formula; theory; breaking Mo-C bond distance at the TS [Å]; abs(ν_imag) at the TS, rigid slab [1/cm]; Q_ads^TS (Bader, net) [e]; ZPE difference between transition state and initial state [eV]
the reaction Mo(CO)* → Mo* + CO* on Mo(110); rev-vdW-DF2; 2.77; 45; -0.51; 0.02